Compound; Symmetry; Method; Electron effective mass [mₑ]
Rb2LiInBr2Cl4; P-1; vdW-DF-C09; 0.63
Cs3K3BrCl2I3; Cm; EV93; 0.42
MgGaInSe2Te2; C2; r2SCAN+rVV10; 0.18
Li2RaSiSe4; I-42m; HISS; 0.39